First-principles data

| Formula | Space group | Case | Theory | Remark | Result |
|---|---|---|---|---|---|
| cubic trinickel aluminide | Pm-3m | random distribution of aluminum vacancies, 2.9 per 100 lattice sites, or 12% of the Al sites, begun with parallel moments | PBEsol | - | typical distance from Al to the nearest Al 3.47 Å; typical distance from Al to the nearest Ni 2.46 Å; typical distance from Ni to the nearest Ni 2.47 Å |
| alpha-Al2O3 | R-3c | Ga on Al's site next to a vacancy of Al, charge 0, spin 3/2, about C1 symmetry, nucleus: Al with 6 O at 1.82 to 1.98 Å, 4.69 Å from the atom with the most spin, mean of 2 alike | DD-PBE0 on HSE06 geometries | a state with opposed spins is lower; the ground state is unsure; the isotropic part lacks core polarization | isotropic ²⁷Al hyperfine coupling a -8.51 MHz; axial ²⁷Al hyperfine coupling b (A∥ = a + 2b) 0.51 MHz |
| diamond cubic elemental silicon | - | complex of a N interstitial and a Bi substitutional, charge +1, spin 1/2, about Cs symmetry, nucleus: Si with 1 N at 1.76 Å and 3 Si at 2.33 to 2.41 Å, 3.08 Å from the atom with the most spin | HSE06 | sensitive to the k-mesh; the isotropic part lacks core polarization | principal ²⁹Si hyperfine value (smallest in size) -51.6 MHz; principal ²⁹Si hyperfine value (middle in size) -52.4 MHz; principal ²⁹Si hyperfine value (largest in size) -62.1 MHz |
| wurtzite aluminium nitride | P6$_3$mc | complex of a Mg substitutional on Al and a Ge substitutional on Al, charge -1, spin 1/2, about C1 symmetry, nucleus: N with 3 Al at 1.87 to 1.89 Å and 1 Ge at 2.00 Å, 2.0 Å from the atom with the most spin | r2SCAN on HSE06 geometries | this charge is never the stable one; in a test radical the isotropic part was over 25% off the all-electron value | isotropic ¹⁴N hyperfine coupling a 73.0 MHz; axial ¹⁴N hyperfine coupling b (A∥ = a + 2b) 5.41 MHz |
| regular aluminum–oxygen bond near the interface of Al$_2$O$_3$ on GaN(0001) | - | 1.1 Å into the amorphous Al2O3 from interface 2, the N face, (000-1), of GaN against Al2O3, total charge 0, reaction: among the atoms of Al-O + HF, a step that breaks Al-O and O-H and forms Al-O and O-H | RPBE | one path at one site in one model; not checked against measurements | reaction energy (final less initial state) 0.37 eV |
| an extra Cl atom in amorphous Al60Ti40 | - | mean over cells | r2SCAN | not checked against measurements; a site's energy may be too low, if the glass itself settled; a most stable site has a host atom moved to another place, and a lower one may have been missed; the glass itself settled at a site, which makes this unsure; the chain of hops may not join up in DFT; a learned potential made the glass | zero-point correction to the activation energy of diffusion -0.01 eV |
| step CH$_3$OH* → CH$_2$OH* + H* on DMBD-precovered Ru(10-15) (1.2 DMBD/nm²) | - | 1.69 nm² cell, dmbd: 2,3-dimethylbutadiene | rev-vdW-DF2 | not checked against measurements | reaction energy (each species adsorbed separately) -0.53 eV |
| amorphous 2:3:1 indium-gallium-zinc oxide | - | Zn atom (bonded to 5 O; 3.70 Å from the defect) at interstitial H (charge +1; as a hydroxyl; nearest metals Ga at 2.6 Å, Ga at 2.6 Å, In at 2.7 Å, Zn at 2.8 Å and Ga at 2.8 Å) | r2SCAN | not checked against measurements; a learned potential made the glass; includes a lasting rearrangement of the glass; without the cell's charged background, about 0.2 eV higher per unit of positive charge; with the core hole its sign may differ | initial-state Zn 1s binding-energy shift (relative to its element's mean in the defect-free film) 0.17 eV; initial-state Zn 1s binding-energy shift (relative to the same atom without the defect) -0.03 eV |
| elementary step SiH$_2$I$_2$(ads) → SiH$_2$I(ads) + I(ads) on CO-precovered (5.7 nm⁻²) δ-Ni$_2$Si(100) with Ni termination, indexed in the b < a < c setting | - | 1.05 nm² cell | harmonic transition-state theory on RPBE//rev-vdW-DF2 | the layer rearranges into a higher form than its reference, and a lower one may exist; it may split as it lands | log10 of the forward rate constant in s⁻¹ (200 °C) 6.1; log10 of the forward rate constant in s⁻¹ (300 °C) 7.3; log10 of the forward rate constant in s⁻¹ (400 °C) 8.1 |
| gaseous AsH2(NHtBu) | - | name: (tert-butylamino)arsine | G0W0@ωB97X-D3(BJ)//ωB97X-D3(BJ) | - | binding energy of occupied level 13 (counted from the highest, with levels of like energy grouped) 20.0 eV |
| clean wz-ZnO(10-10) surface | - | ordered monolayer of the alcohol C8H18O (R-OH → RO* + H*, R = octyl, H* on a surface anion), 3.98 molecules per nm², 2 per cell | BEEF-vdW on rev-vdW-DF2 geometries | this kind of calculation missed its lab check; such changes were mostly too negative; protons moved, so the layer isn't quite the equation's product | change in work function on coating (the step in the vacuum level, with no band bending) -0.90 eV |
| breaking of the Si-O bond in a cluster model of SiO$_2$, Si(OSiH$_3$)F$_2$-OSiH$_3$, on reaction with OH⁻ in the aqueous phase | - | 2 further explicit waters, etchant at 1 mol/L, associative path | LC-ωPBE-D3(BJ)/SMD//B3LYP-D4 | this method missed its lab check | Gibbs energy barrier at 25 °C (largest rise from the reactants or any minimum reached first) 62.8 kJ/mol; log10 of the Eyring rate per bond in s⁻¹ (25 °C, 1 mol/L of etchant) 1.8 |